Formula  System  Method  Remark  Calculated widest gap near the Fermi level [eV]
C  P substituting for C in a sheet, 1 in 32  DFT-HSE06  doubtful  0.780